Computed values

| crystal | symmetry | system | theory | remark | result |
|---|---|---|---|---|---|
| IrPtGe4 | I41/amd | (110) surface, 8.4 Å film | DFT-r2SCAN | doubtful | DOS within ~0.2 eV of EF 0.418 states/eV per atom |
| MnNi2 | I41/amd | - | MEAM (force field) | - | atomic volume 11.4 Å3/atom |